First-principles data

Q: What does DFT-PBEsol give for Sr₂Pd₂Ag (space group Immm, No. 71)?
A: The atomic volume is 23.6 Å³/atom.

Q: What does DFT (r2SCAN) give for BaSiCl₆ (space group Fm3̄m, No. 225)?
A: The electron band mass is 0.59 mₑ.

Q: What does DFT-PBEsol give for SrPbHf₂O₆ (space group Imm2, No. 44)?
A: The unit cell dimension a is 5.782 Å, the cell parameter along the b axis is 8.109 Å, the unit-cell edge length c is 5.814 Å, the mass density is 9.110 g/cm3 and the average nearest-neighbor distance ⟨d_NN⟩ is 2.167 Å.

Task: estimate the EAM (force field) result for Pd₄PtAg₄ (space group I4/mmm, No. 139).
Answer: Debye temperature from elastic constants 247.7 K

Task: estimate the DFT (r2SCAN) result for TaRuIrCu (space group Pmmm, No. 47).
Answer: atomic volume 14.2 Å³/atom

Q: What does DFT (r2SCAN) give for RbAg₃Te₂ (space group P3̄m1, No. 164) ((0001) in-plane biaxial strain of +1.6%, no out-of-plane cell relaxation)?
A: The lowest optical phonon frequency at Γ (imaginary shown as negative) is 37.92 cm-1, the average electronic part of the relative permittivity is 4.905, the directionally averaged long-wavelength refractive index is 2.215 and the birefringence Δn (n_e − n_o) is -0.145.

Task: estimate the DFT-PBEsol result for Ti4RuPtSi4 (space group C2/m).
Answer: aggregate compressional wave velocity V_P 6.704 km/s, v_t (polycrystal) 3.712 km/s and Debye temperature from elastic constants 503.6 K

Task: estimate the DFT-PBEsol result for Ag₂CdGeCl₆ (space group R3, No. 146).
Answer: reciprocal of the direction-averaged inverse hole effective mass 1.505 mₑ, VRH shear modulus G 9.20 GPa, E_Hill 25.97 GPa, elastic stiffness c11 64.63 GPa and elastic stiffness c12 45.06 GPa